Calculated properties

Formula, Method, Remark, "Activation enthalpy of diffusion in the [1-100] direction, including any defect formation enthalpy [eV]", "Activation enthalpy of diffusion in the [11-2-6] direction, including any defect formation enthalpy [eV]", "Activation energy difference relative to bulk diffusion, along the easiest direction [eV]", "Effective boundary activation energy with segregation, Qgb + E_seg, minus the bulk activation energy (lowest-Q direction) [eV]"
Ir diffusion along the (11-21)[1-100] symmetric tilt grain boundary in hcp Ru, RPBE, the same calculation in r2SCAN missed its lab check, 3.12, 3.14, -1.90, -1.90